Q: What does DFT (PBEsol) give for a neutral Y-site vacancy (V_{Y}) (next to 2 Se and 4 Si) in Y₂SiSe in P4/mmm (32-atom cell, from the pure elements)?
A: The formation energy is 5.05 eV.

Task: estimate the HISS result for the (100) surface of V5Pd in C2/m (13.3 Å film).
Answer: density of states within about 0.2 eV of the Fermi level 0.492 states/eV per atom

Task: estimate the PBEsol+DMFT result for a neutral P-site vacancy (V_{P}) in Ta₄CoP in I422 (24-atom cell).
Answer: largest lasting moment of a d shell in the paramagnet 0.153 μB and largest instantaneous moment of a d shell 1.460 μB

Task: estimate the r2SCAN+rVV10 result for a (110)-oriented surface of Pb₆S₅Te in P2/m (11.0 Å film).
Answer: electron affinity 3.98 eV